DFT results

[PBE0-D3(BJ)/SMD//B3LYP-D4] formation of NH3 and SiF(NH2)(NHSiH3)2 from HF and Si(NH2)2(NHSiH3)2 in aqueous solution, undissociated solutes at 1 mol L⁻¹ in pure water, no explicit solvent molecules (remark: checked against only a few measurements; the continuum hydrates HF too weakly): Gibbs energy of reaction at 25 °C = -88.8 kJ/mol
[HSE06 + one-dimensional multiphonon theory] 4H-SiC (No. 186), substitutional Os impurity at the Si site, Si site with quasi-cubic stacking, spin magnetic moments of 1 μB in the +1 charge state and 0 μB in the 0 charge state, with the 0 state in a metastable atomic configuration (remark: from an extrapolated curve; other routes probably dominate; such values missed their lab check badly, and real capture can be far faster): direct multiphonon capture cross-section at 300 K (hole capture at charge 0) = 2.9e-20 cm², direct multiphonon capture cross-section at 150 K (hole capture at charge 0) = 2.9e-20 cm², direct multiphonon capture cross-section at 450 K (hole capture at charge 0) = 4.3e-20 cm², direct multiphonon capture coefficient at 300 K (hole capture at charge 0) = 2.6e-13 cm³/s, activation energy of the capture cross-section near 300 K (hole capture at charge 0) = 0.01 eV